single W adatom on Mo(1 ML, pseudomorphic)/Ru(0001); r²SCAN+rVV10 (remark: this method missed its lab check on metal adatoms; the added element's arrangement is assumed); energy change on adsorbing an isolated atom on the surface (negative if bound) -6.630 eV
a single Mo adatom on Cu(100) under 3% of biaxial compression; RPBE (remark: the same calculation in r2SCAN+rVV10 missed its lab check on metal adatoms); energy change on adsorbing an isolated atom on the surface (negative if bound) -2.187 eV
individual Ir atom on the (110) surface of Ta; r²SCAN+rVV10 (remark: this method missed its lab check on metal adatoms); energy change on adsorbing an isolated atom on the surface (negative if bound) -8.450 eV
isolated nitrogen atom adsorbed on the graphene basal plane; rev-vdW-DF2 (remark: not checked against measurements); energy change on adsorbing an isolated atom on the surface (negative if bound) -0.816 eV
isolated Co adatom on Co(0001) with 0.25 ML I; r²SCAN+rVV10 (remark: this method missed its lab check on metal adatoms; the added element's arrangement is assumed); energy change on adsorbing an isolated atom on the surface (negative if bound) -3.954 eV
a single Ru adatom on one layer of pseudomorphic Rh on Ir(111); RPBE (remark: the same calculation in r2SCAN+rVV10 missed its lab check on metal adatoms; the added element's arrangement is assumed); energy change on adsorbing an isolated atom on the surface (negative if bound) -3.917 eV
a single Ru adatom on Mo(110) with Al in a quarter of its top layer; DFT-PBEsol (remark: the same calculation in r2SCAN+rVV10 missed its lab check on metal adatoms; the added element's arrangement is assumed); energy change on adsorbing an isolated atom on the surface (negative if bound) -6.934 eV
isolated Mo adatom on W(110) with 25% Mg in the top layer; RPBE (remark: the same calculation in r2SCAN+rVV10 missed its lab check on metal adatoms; the added element's arrangement is assumed); energy change on adsorbing an isolated atom on the surface (negative if bound) -5.232 eV
lone Rh adatom on an Zn-doped Rh(111) surface (1/4 of top-layer sites substituted); RPBE (remark: the same calculation in r2SCAN+rVV10 missed its lab check on metal adatoms; the added element's arrangement is assumed); energy change on adsorbing an isolated atom on the surface (negative if bound) -3.804 eV